DFT results

[evGW0@r2SCAN] iridium tantalum oxide (IrTaO₄) (space group I4₁md, #109): calculated minimum direct energy gap = 2.347 eV
[r2SCAN+D4] calcium magnesium sulfide (CaMgS₂) (space group P4/mmm, #123), +3.6% biaxial strain in the (001) plane: calculated minimum direct energy gap = 2.750 eV